[r²SCAN] Ir₄Sb₄TeS₃ in R3, #146, fixed Ir₄Bi₄TeS₃ cell: hole mass (harmonic mean over directions) = 0.493 m_e, median energy of the optical transitions = 3.484 eV
[GGA-PBEsol] Pb2Cd2S3Se in R3m, on the lattice of Pb2Zn2S3Se: hole mass (harmonic mean over directions) = 0.387 m_e
[mBEEF] AgCuS in Pnma, #62: hole mass (harmonic mean over directions) = 0.650 m_e
[LDA] Ca2AsI in P3m1, +2.25% shear strain between [0001] and [1-100] (remark: doubtful): hole mass (harmonic mean over directions) = 0.976 m_e
[GGA-PBEsol] C₃H₁₂GaN in R3m, #160: hole mass (harmonic mean over directions) = 1.832 m_e
[rSCAN] GaAl3P3As in Pm: hole mass (harmonic mean over directions) = 0.317 m_e
[GGA-PBEsol] Ca2GeF8 in C2/m (remark: doubtful): hole mass (harmonic mean over directions) = 2.974 m_e
[GGA-PBEsol] AgC₂N₃ in Pnma, #62, under 4 GPa pressure: hole mass (harmonic mean over directions) = 1.645 m_e
[GGA-PBEsol] Cr₃As₂O₈ in P1̄, #2 (remark: not the ground state; doubtful): hole mass (harmonic mean over directions) = 4.406 m_e
[r2SCAN+rVV10] Te₂Se in P6₃mc, #186, +3% [0001] uniaxial strain, lateral dimensions fixed (remark: doubtful): hole mass (harmonic mean over directions) = 0.360 m_e
[GGA-PBEsol] Rb₂SnBr₂I₂ in I4/mmm, #139, fixed Rb₂GeBr₂I₂ cell: hole mass (harmonic mean over directions) = 0.050 m_e, shear modulus (Hill average) = 6.30 GPa, Young's modulus (Hill average) = 17.44 GPa, elastic constant C11 = 68.39 GPa, elastic constant C12 = 10.85 GPa
[GGA-PBEsol] Sc₂LiAgSe₄ in Ima2, #46: hole mass (harmonic mean over directions) = 0.498 m_e
[GGA-PBEsol] CaTe₂O₅ in C2/c, #15: hole mass (harmonic mean over directions) = 2.200 m_e
[BLYP] KMgBiCl₆ in P312, #149, under 3 GPa pressure: hole mass (harmonic mean over directions) = 2.768 m_e
[r²SCAN] YAlO₃ in Pnma, #62, biaxially strained by +1% in the (100) plane: hole mass (harmonic mean over directions) = 1.058 m_e, energy relative to the unstrained cell = 2.403 meV/atom, mean in-plane stress, positive in tension = 4.002 GPa
[WC] BaCaBiBr in R3̄m, #166, [11̄00] axis strained uniaxially by -4.5%: hole mass (harmonic mean over directions) = 1.045 m_e